First-principles data

Q: What does LAK on r2SCAN geometries give for an O atom (bonded to 2 In, 1 Ga and 1 Zn; 3.98 Å from the defect) at interstitial H (charge -1; as a hydroxyl; nearest metals Zn at 2.4 Å, Ga at 2.5 Å, In at 2.6 Å, In at 2.7 Å and Zn at 3.0 Å) in amorphous InGaZnO4 (cooled at 3 K/ps) (remark: such values missed their lab check; a learned potential made the glass; it may ionize in a larger cell; metals trap two of the electrons, and in HSE06 such forms are almost never as stable as charge +1; includes a lasting rearrangement of the glass)?
A: The ¹⁷O quadrupolar coupling constant C_Q is 2.52 MHz.